Computed values

Within r2SCAN, Sc3MoN4 (P2/c) is found to have a net magnetization of 0.00 μB per atom.
MoReO₆ (Fm3̄m) was studied in r2SCAN+U, where its net magnetization equals 0.00 μB per atom.
CoAu2AlO4 (P-3m1) was studied in r2SCAN, where its net magnetization equals 0.00 μB per atom.
Tb4MgGa6Al6 (Im-3m) was studied in r2SCAN (remark: 4f moments left out), where its net magnetization equals 0.00 μB per atom.
Within r2SCAN+rVV10, Ba₄GeSb₄ (P4̄3n) is found to have a net magnetization of 0.00 μB per atom.
LaHS (P6₃/mmc) was studied in r2SCAN, where its net magnetization equals 0.00 μB per atom.
Bi3As5O12 (P1) was studied in r2SCAN+D4, where its net magnetization equals 0.00 μB per atom.
Within r2SCAN, RuNbO5 (P-1) is found to have a net magnetization of 0.00 μB per atom.
ZnGaO(PO₄) (P2₁/c) was studied in r2SCAN, where its net magnetization equals 0.00 μB per atom.
Within r2SCAN+U, calcium metavanadate (CaV₂O₆) (Cmme) is found to have a net magnetization of 0.00 μB per atom.
Fe₆GeTe₆S₂ (C222) was studied in r2SCAN (remark: the magnetic order is undecided), where its net magnetization equals 0.00 μB per atom.
Mg₂InPN₄ (Pmn2₁) was studied in HSE06, where its net magnetization equals 0.00 μB per atom.
ordered WSe₁.₂₅S₀.₇₅ (R3m) was studied in r2SCAN+rVV10, where its net magnetization equals 0.00 μB per atom.
Within r2SCAN+rVV10, GeSeS (Pmm2) is found to have a net magnetization of 0.00 μB per atom.
Within r2SCAN, Cu₄Ge₃O₈ (R3̄m) is found to have a net magnetization of 0.00 μB per atom.
ordered ZnI₁.₅Br₁.₅ (C2) was studied in r2SCANh, where its net magnetization equals 0.00 μB per atom.